Simulation summary

Q: What does transition-state theory on optB88-vdW//r2SCAN+rVV10 give for the reaction O-H* + Ru(C6H6)(chd) → O-Ru(C6H6)(chd·H)* (Ru(C6H6)(chd) = (benzene)(1,3-cyclohexadiene)ruthenium) at a full inhibitor layer of (dimethylamino)trimethylsilane (bound by SiMe3(NMe2) + H* → SiC3H9* + C2H7N; 2.8 per nm²) on amorphous SiO2 with 4.1 OH per nm² (1.45 nm² cell, gas at 10 Pa) (remark: not checked against measurements; a spectator ligand has slipped on or left its metal; one patch of a glass that a learned potential made; the product can fall back, so it assumes a further step that takes 1 s; the slab has a lower form; with estimated vibrations)?
A: The log10 of net reaction events per site per second at 150 °C, disregarding competing reactions is -41.6, the log10 of net reaction events per site per second at 250 °C, disregarding competing reactions is -36.6 and the log10 of net reaction events per site per second at 350 °C, disregarding competing reactions is -33.2.